DFT results

## CoNi5 (space group P4/mmm), (001)-plane biaxial strain: +0.5%
optB86b-vdW results
net magnetization: 0.77 μ_B/atom